AlGaBP₃ [Cm, monoclinic], point defect Liᵢ (q = 0), 36-atom cell / hybrid DFT (HSE06) / calculated largest E_g near the Fermi energy 1.548 eV / calculated gap between the highest occupied and lowest unoccupied levels 0.000 eV